MS1 gives cubic Sc6Al2CN (space group #225) (+2.4% uniaxial deformation along [111]) a volume of 18 Å³ per atom.
r2SCAN gives monoclinic Ac2YTl3Te6 (space group #12) a formation energy per atom of -1.3 eV per atom.